DFT results

r2SCAN+rVV10 on rev-vdW-DF2 geometries run on bare Ru(0001), ordered monolayer of the thiol C18H38S (R-SH → RS* + ½ H2, R = octadecyl), 3.97 molecules per nm², 1 per cell (remark: not checked against measurements) finished: grafting energy per molecule from the vapour onto the ungrafted surface (favourable when negative) = -3.82 eV, substrate workfunction (WF) before SAM deposition = 5.16 eV
r2SCAN+rVV10 on rev-vdW-DF2 geometries run on bare AlN(10-10) surface, ordered monolayer of the carboxylic acid C12H24O3 (R-COOH → RCOO* + H*, R = 11-hydroxyundecyl, H* on a surface anion), 4.32 × 10¹⁴ molecules/cm², 2 per cell (remark: not checked against measurements) finished: grafting energy per molecule from the vapour onto the ungrafted surface (favourable when negative) = -5.24 eV
BEEF-vdW on rev-vdW-DF2 geometries run on bare RuO2(110) surface, ordered monolayer of the amine C6H7N (R-NH2 → RNH2*, R = phenyl), 3.4 × 10¹⁴ molecules/cm², 2 per cell (remark: not checked against measurements; r2SCAN+rVV10's magnetism here may be an artefact; without spin, though the layer may be magnetic) finished: grafting energy per molecule from the vapour onto the ungrafted surface (favourable when negative) = -1.51 eV
BEEF-vdW on rev-vdW-DF2 geometries run on bare (101) surface of anatase TiO2, ordered monolayer of the phosphonic acid C12H24F3O3P (R-PO(OH)2 → RPO3H* + H*, R = 12,12,12-trifluorododecyl, H* on a surface anion), 3.45 × 10¹⁴ molecules/cm², 2 per cell (remark: not checked against measurements) finished: grafting energy per molecule from the vapour onto the ungrafted surface (favourable when negative) = -2.42 eV
optB88-vdW on rev-vdW-DF2 geometries run on clean Au(111) single-crystal surface, ordered monolayer of the carboxylic acid C7H5F9O2 (R-COOH → RCOO* + ½ H2, R = 1H,1H,2H,2H-perfluorohexyl), 3.43 × 10¹⁴ molecules/cm², 1 per cell (remark: not checked against measurements; without the herringbone reconstruction) finished: grafting energy per molecule from the vapour onto the ungrafted surface (favourable when negative) = -0.45 eV
optB88-vdW on rev-vdW-DF2 geometries run on clean Pt(111) single-crystal surface, ordered monolayer of the alcohol C4H10O (R-OH → RO* + ½ H2, R = butyl), 3.75 × 10¹⁴ molecules/cm², 1 per cell (remark: not checked against measurements) finished: grafting energy per molecule from the vapour onto the ungrafted surface (favourable when negative) = -0.08 eV
BEEF-vdW on rev-vdW-DF2 geometries run on bare RuAl(110) surface, ordered monolayer of the thiol C11H25NS (R-SH → RS* + ½ H2, R = 11-aminoundecyl), 3.19 × 10¹⁴ molecules/cm², 2 per cell (remark: not checked against measurements; r2SCAN+rVV10's magnetism here may be an artefact) finished: grafting energy per molecule from the vapour onto the ungrafted surface (favourable when negative) = -2.45 eV, substrate workfunction (WF) before SAM deposition = 4.91 eV
optB88-vdW on rev-vdW-DF2 geometries run on bare ZrN(100) surface, ordered monolayer of the phosphonic acid C12H27O3P (R-PO(OH)2 → RPO3H* + ½ H2, R = dodecyl), 4.77 × 10¹⁴ molecules/cm², 1 per cell (remark: not checked against measurements) finished: grafting energy per molecule from the vapour onto the ungrafted surface (favourable when negative) = -5.42 eV